DFT results

Ta (Im-3m) was studied in HSE, where its net moment equals 0.00 μB per atom.
Within GGA-PBEsol, MnRu2Ge (Fm-3m) (remark: in its own antiferromagnetic order) is found to have a net moment of 0.00 μB per atom.
hauerite (MnS2) was studied in r2SCAN+rVV10 (remark: in its own antiferromagnetic order), where its net moment equals 0.00 μB per atom.
calcite-type FeCO3 was studied in AM05, where its net moment equals 0.80 μB per atom.
Measurements on Cr2CdSe4 (Fd-3m) find a saturation moment per atom of 0.849 μB (spinel, single crystal, 4.2 K, flux grown). Within RPBE, spinel Cr2CdSe4 is found to have a net moment of 0.86 μB per atom.
Within B3LYP, K2Mn(SO4)2·2H2O (P-1) (remark: in its own antiferromagnetic order) is found to have a net moment of 0.00 μB per atom.
Within B3LYP, zircon-type VYbO4 is found to have a net moment of 0.17 μB per atom.
Within LAK, Ti2Ga (P63/mmc) is found to have a net moment of 0.24 μB per atom.
Within RPBE, Fe2As (P4/nmm) (remark: in its own antiferromagnetic order) is found to have a net moment of 0.00 μB per atom.
Eu2O6S (C2/c) was studied in r²SCAN, where its net moment equals 1.33 μB per atom.
Within RPBE, MoCeO4Cl (Pc) is found to have a net moment of 0.14 μB per atom.
GdIn3 (Pm-3m) was studied in BLYP (remark: in its own antiferromagnetic order), where its net moment equals 0.00 μB per atom.